Sc8SiAs3Te4 (R-3m) by r2SCAN => 3d-projected local density of states at the Fermi level per eV per scandium atom 0.72, 3p-projected local density of states at the Fermi level per eV per silicon atom 0.070, 4s-projected local density of states at the Fermi level per eV per arsenic atom 0.003, 4p-projected local density of states at the Fermi level per eV per arsenic atom 0.048, 5s-projected local density of states at the Fermi level per eV per tellurium atom 0.003, 5p-projected local density of states at the Fermi level per eV per tellurium atom 0.072
Sr₂Mg₄Sn₃Bi (P4̄m2) by r2SCAN => optical absorption per unit volume of a small spherical particle in water between 400 and 700 nm 9.4 μm²/μm³, optical absorption per unit volume of a small spherical particle in water between 700 and 1350 nm 7.6 μm²/μm³